Calculated properties

Compound & Space group & Case & Theory & Remark & Result \\
\hline
alpha-Al2O3 & - & Ga_Al–O_i pair, charge +1, spin 1/2, about C1 symmetry, nucleus: Al with 6 O at 1.80 to 2.03 Å, 2.77 Å from the atom with the most spin & r2SCAN on HSE06 geometries & - & quadrupole coupling eQVzz/h of ²⁷Al 4.53 MHz; net spin on the atom (in its Voronoi cell) 0.001 electrons \\
ferroelectric orthorhombic HfO2 & - & point defect W_Hf, spin-polarized, total moment 2 μB at charge state 0 and 3 μB at charge state -1 & r²SCAN & from an extrapolated curve; such values missed their lab check & relaxation energy (charge -1, from the geometry of charge 0) 1.19 eV; Huang Rhys factor (charge -1, from the geometry of charge 0) 48 \\
Si-site-doped SiGe (F-43m) with 3.7×10²⁰ Be atoms per cm³ (1.56% of that sublattice) & - & ordered alloy, periodically repeated neutral dopants, lattice constants fixed at the undoped r2SCAN values, no SOC & LAK on r2SCAN geometries & not checked against measurements & shift on doping of the lowest level into which the valence band edge splits -0.488 eV; spectral weight of the lowest level into which the valence band edge splits 9 %; shift on doping of the second-lowest level into which the valence band edge splits 0.128 eV; spectral weight of the second-lowest level into which the valence band edge splits 91 % \\
CaF2 (111) & - & reaction Ca* + 2 F* + 2 H2(g) → Ca vacancy + CaH2(g) + 2 HF(g) at a top Ca atom (originally bonded to 7 F), 1.52 nm² supercell & r2SCAN+rVV10 & this method missed its lab check on which materials etch & overall reaction energy per atom removed 11.24 eV \\
m-ZrO2 & - & point defect C_i, net magnetization 1 μB (q = -3), 0 μB (q = -4), metastable geometry for q = -3 & HSE & one charge is never the lowest (negative U); the same atoms are lower as another defect & mass-weighted displacement ΔQ between the charge states (-3/-4) 6.23 amu^½ Å; largest displacement of an atom between the charge states (-3/-4) 0.48 Å \\
slab of Pca2_1 Hf0.5Zr0.5O2(111) in contact on both sides with the (111) surface of short-circuited rhodium electrodes & - & 6 cation planes thick, ordered alloy, fcc Rh strained to fit the film, abrupt single-domain model, polarization counted from cubic fluorite, with 1/2 O removed and 1/2 N added for each outermost cation at its top interface, at the bottom electrode & RPBE on r2SCAN+rVV10 geometries & the same calculation in r2SCAN+rVV10 missed its lab check; includes any change in the interface's bonding & change in the electron barrier on polarization switching (pointing away from the electrode minus toward it) -0.16 eV \\
ZnS & F-43m, no. 216 & under (111)[11-2] shear, all other stress components relaxed & GGA-PBEsol & - & true shear stress (at 42% shear strain) 5.21 GPa; true shear stress (at 45.5% shear strain) 5.39 GPa; true shear stress (at 49% shear strain) 5.47 GPa; true shear stress (at 50.9% shear strain) 5.50 GPa; true shear stress (at 52.5% shear strain) 5.49 GPa; true shear stress (at 54.2% shear strain) 5.40 GPa \\
hydroxylated α-cristobalite SiO2(101) (single silanols, 4.9 OH/nm²) & - & band of the wag of CH2 bonded to C and Si (mixed with the rock of CH3 bonded to C; one mode per cell) at the reacting site after the step O-H* + Si(nPr)Cl3 → O-Si(nPr)Cl2* + HCl, 1.6 nm² surface cell & r2SCAN+rVV10 & such values missed their lab check in r2SCAN+rVV10; the product may have lower forms & harmonic wavenumber 1223 cm-1 \\
ZnTe & - & point defect In_Zn, charge state +1, free-carrier scattering neglected, defect concentration 1 × 10²⁰ cm⁻³ & HSE06 (partly with r2SCAN force constants) + T-matrix and Boltzmann transport & the same calculation in r2SCAN missed its lab check on dopants that give free carriers; the defect's scattering is probably a little low; the change in the bonds probably reaches beyond the atoms calculated & mean phonon-defect scattering rate from the force-constant change alone (0.5 THz) 0.014 ns⁻¹; mean phonon-defect scattering rate from the force-constant change alone (1 THz) 0.34 ns⁻¹; mean phonon-defect scattering rate from the force-constant change alone (1.5 THz) 5.6 ns⁻¹; mean phonon-defect scattering rate from the force-constant change alone (2 THz) 7.1 ns⁻¹ \\
AlN & - & B_Al–Si_Al pair, charge 0, spin 1/2, about C1 symmetry, nucleus: Si with 4 N at 1.69 to 1.80 Å, part of the defect, 3.78 Å from the atom with the most spin & r2SCAN on HSE06 geometries & - & net spin on the atom (in its Voronoi cell) 0.001 electrons \\
amorphous In-Zn oxide (In:Zn = 2:1) & - & O atom (bonded to 4 In; 2.43 Å from the defect) at interstitial H (charge +1; as a hydroxyl; nearest metals Zn at 2.5 Å, In at 2.6 Å, In at 2.6 Å, Zn at 2.7 Å and In at 2.8 Å) & r²SCAN & such values missed their lab check; a learned potential made the glass; the sign means little, as η is near 1 & quadrupole coupling C_Q of ¹⁷O 1.59 MHz; field-gradient asymmetry η 0.91 \\
Ir(111)-(2×2)-O (θ = 1/4, fcc sites) & - & C atom (bonded to 2 H and 2 C; one of 2 alike) of intact adsorbed BuSH, surface concentration Γ = 0.98 nm⁻² & RPBE ΔSCF on r2SCAN+rVV10 geometries & not checked against measurements; the hole is probably overscreened in this small cell & core-level C 1s binding-energy shift (relative to C bonded to 2 H and 2 C in gaseous BuSH, the lower in binding energy of 2 such, after adding the adsorbate-free surface's work function) -0.65 eV \\
Ga2O3 in the amorphous state & - & Ga atom (bonded to 5 O; 4.00 Å from the defect) at an O vacancy with one H 2.1 Å away (charge -1; as H on metal; the missing O was bonded to 3 Ga; the metals nearest to the vacant site are Ga at 1.4 Å, Ga at 1.6 Å, Ga at 2.2 Å, Ga at 3.2 Å and Ga at 3.6 Å) & HSE06 on r2SCAN geometries & such values missed their lab check; a learned potential made the glass; metals trap two of the electrons & quadrupole coupling C_Q of ⁷¹Ga -19.0 MHz \\
amorphous oxide of Ga and Zn in the atomic ratio 2:1 & - & 24 Zn atoms, quenched structure 8, no defects & r2SCAN with semicore states & such values missed their lab check; a learned potential made the glass & mean size of the quadrupole coupling C_Q of ⁶⁷Zn (over all) 25.8 MHz; mean size of the quadrupole coupling C_Q of ⁶⁷Zn (over the 3 bonded to 3 O) 53.4 MHz; mean size of the quadrupole coupling C_Q of ⁶⁷Zn (over the 20 bonded to 4 O) 21.3 MHz \\
ligand redistribution GeH3Cl(g) + AlH3(g) → GeH4(g) + AlH2Cl(g) & - & - & CCSD(T)//ωB97X-D3(BJ) & not checked against measurements; its basis overbinds saddles with such heavy atoms, so the barrier is probably too low & activation enthalpy at 298 K (from separated reactants, singlet path) -0.4 kJ/mol \\
bare InAs(110) surface & - & band of the Mo-Cl stretch of Cl bonded to Mo (one mode per cell) at the reacting site after the step MoO2Cl2 → MoO2Cl* + Cl*, 1.6 nm² surface cell & rev-vdW-DF2 & not checked against measurements; the product may have lower forms & infrared intensity (per cell, field normal to the surface) 38 km/mol \\
ZrSiO4 & I41/amd & interstitial Pt, with the pure elements as reservoirs & HSE & a lower state may be missing; a hybrid suits this metal reservoir poorly; not checked against measurements & formation energy with Fermi level at valence band top (charge 0) 6.15 eV; formation energy with Fermi level at valence band top (charge -2) 16.19 eV; formation energy with Fermi level at valence band top (charge -3) 22.49 eV \\
hydroxyl-terminated MgO(111) slab (13.1 bridging OH/nm²) that has adsorbed 6.6 HCl/nm² & - & 0.92 nm² supercell & HSE06//r2SCAN+rVV10 & a rebuilt layer, which a real surface needn't reach & highest occupied level of the slab's upper half (relative to vacuum) -8.21 eV \\
shorted thin-film capacitor of wurtzite-structured Al0.67Sc0.33N(0001) with Ti-terminated TiN(111) as top and bottom electrodes & - & 8 cation planes thick, ordered alloy with zigzag chains of the rarer cation, rock-salt TiN strained to fit the film, abrupt single-domain model, polarized from bottom to top, with one N vacancy in the layer of cation plane 2 from the bottom, one per 55 Å², neutral cell & RPBE on r2SCAN+rVV10 geometries & not checked against measurements; the electrode is strained by up to 5.6% & vacancy formation energy (relative to N2 at 0 K, uncorrected) 3.81 eV \\
ordered ZnSe0.25S0.75 & P-43m, no. 215 & point defect Sn_S, ordered alloy & HSE & the host's gap may be too narrow & transition level above valence band (0/-1) 2.21 eV; transition level below conduction band (0/-1) 0.82 eV \\
amorphous oxide of Ga and Zn in the atomic ratio 1:1 & - & Zn atom (bonded to 5 O; 3.78 Å from the defect) at an O vacancy holding two H (charge +2; as one H on metal and a hydroxyl; the missing O was bonded to 2 Ga and 1 Zn; nearest metals Ga at 1.8 Å, Zn at 2.2 Å, Ga at 2.9 Å, Zn at 3.1 Å and Ga at 3.2 Å) & r²SCAN & not checked against measurements; a learned potential made the glass; without the cell's charged background, about 0.2 eV higher per unit of positive charge; with the core hole its sign may differ & initial-state Zn 1s binding-energy shift (relative to its element's mean in the defect-free film) -0.28 eV; initial-state Zn 1s binding-energy shift (relative to the same atom without the defect) -0.05 eV \\
Mo in place of Si at the Σ = 5 (310) symmetric tilt grain boundary (tilt axis [001]) in fluorite CoSi2 & - & one segregated atom for every 0.89 nm² of boundary & r²SCAN & not checked against measurements; the fracture surfaces are metastable; the host has moments that may be an artifact & Rice-Wang change in the work of separation per solute atom (negative if embrittling) (solute left where the cleavage finds it) 0.63 eV; change in the work of separation per area (solute left where the cleavage finds it) 0.11 J/m²; free-surface segregation energy from a substitutional site in bulk CoSi2 (negative if bound) (solute left where the cleavage finds it) -0.27 eV \\
bare In0.5Ga0.5As(110) surface & - & surface In atom (bonded to 3 As, and to Cl of the adsorbate; 0.3 Å below the adsorbate-free surface's top heavy atom) beside reacted Cl2 (split into Cl (on In) and Cl (on As)), surface concentration Γ = 0.69 nm⁻² & r2SCAN+rVV10 & the alloy is an ordered stand-in; other products may be lower & shortest bond length In-As 2.59 Å; longest bond length In-As 2.77 Å; bond length In-Cl (to the adsorbate) 2.38 Å \\
aqueous [Pt(C3H2O4)2]²⁻ & - & square planar, singlet, ligand bound by 4 carboxyl O; ligand, in any protonation state: malonate & B3LYP-D4/C-PCM with no outer waters & - & zero-point energy 289.0 kJ/mol; coordination number of Pt 4 \\
fivefold-coordinated site on GaF3(01-12) & - & ligand transfer F* + SiCl3(CH3) → Cl* + SiFCl2(CH3), which hands Cl to a top Ga atom (originally bonded to 5 F), 2.01 nm² supercell & HSE06-D3(BJ)//r2SCAN+rVV10 & not checked against measurements; the ligand ends on another atom & reaction energy (from the separated reactants to the separated products) -0.73 eV; desorption energy of the gaseous product 0.52 eV \\
reaction Ni(CH2CHCH2)(Cp)* → Ni(CH2CHCH)(Cp)* + H* on Al/Ni-terminated NiAl(110) precovered with 3.0 (Cp) per nm² & - & supercell area of 1.64 nm² & harmonic transition-state theory on RPBE//rev-vdW-DF2 & the barrier may be too high, as the path starts above the reactants' lowest state; may be too fast, as any rise to the separated fragments isn't counted; the reactant is unbound in this method, so this means little & log10 of the forward rate constant in s⁻¹ (200 °C) -12.5; log10 of the forward rate constant in s⁻¹ (300 °C) -8.2; log10 of the forward rate constant in s⁻¹ (400 °C) -5.2 \\
GeSe2 in the amorphous state & - & one Kr atom, in the limiting constriction of one cell, whose centre lies 2.55 Å from the nearest atom of the undistorted network, shortest contact 3.06 Å for Kr···Se & r2SCAN on r2SCAN+rVV10 geometries & not checked against measurements; a learned potential made the glass & barrier to permeation (highest point of the easiest path through the glass, relative to the free gas) 1.22 eV; barrier to diffusion (highest point of the easiest path through the glass, relative to the lowest site) 1.23 eV \\
β-Si3N4(0001) functionalized with 6.0 NH2 and 6.0 NH per square nanometer & - & reaction N-Ti(NH2)2(NMe2)* + NH3 → N-Ti(NH2)3* + HNMe2 (co-reactant's ligand exchange; following N-H* + Ti(NMe2)4 → N-Ti(NMe2)3* + HNMe2 and then N-Ti(NMe2)3* + NH3 → N-Ti(NH2)(NMe2)2* + HNMe2 and then N-Ti(NH2)(NMe2)2* + NH3 → N-Ti(NH2)2(NMe2)* + HNMe2; the grafted Ti is bonded to one NH of the surface), cell area 1.50 nm² & r2SCAN+rVV10 & - & length of the new Ti-N bond in the product 1.91 Å \\
Si(100)-(2×1), with one H on each dimer atom & - & band of the bend of CH bonded to two C and Ru (the 4th highest in wavenumber of 5 such; 4 modes per cell) at the reacting site after the step Si-H* + Ru(EtCp)(dmpd) → Si-Ru(EtCp)* + Hdmpd (dmpd = 2,4-dimethylpentadienyl), 1.2 nm² cell & GGA-PBEsol & not checked against measurements; the product may have lower forms; rough, from few k-points & infrared intensity (per cell, summed over both in-plane directions) 36 km/mol \\
reaction Zr(cyclo[CCHCHCHCH])CpCl2* → ZrCpCl2* + cyclo[CCHCHCHCH]* on Si-terminated ZrSi2(021) (axes c < a < b) & - & - & optB88-vdW//rev-vdW-DF2 & this method puts whole depositions too far uphill & reaction energy (each species adsorbed separately) -0.46 eV \\
gaseous BMe3(SMe2) & - & name: (dimethyl sulfide)trimethylboron & ωB97M-V//ωB97X-D3(BJ) & not checked against measurements & vertical ionization energy 9.43 eV; adiabatic ionization energy 8.43 eV \\
o-phase Hf0.5Zr0.5O2 with W(001) top and bottom electrodes and 6.0 added O per nm² & - & W atom (bonded to 12 W at 2.61 to 3.30 Å; 3.4 Å from the defect's centre; 1.5 Å into the electrode from the electrode's outer plane that the polarization points towards) at Al on W's site (0.6 Å outside the electrode's outer plane that the polarization points towards) in a stack & r2SCAN ΔSCF & atoms' shifts narrowly missed their lab check; one small model of the interface; the stack has a lower, rebuilt form & core-level W 4f7/2 binding energy (from the Fermi level, calibrated to one measured line) 30.92 eV; core-level W 4f binding-energy shift (relative to the mean line inside the electrode without the defect) -0.06 eV \\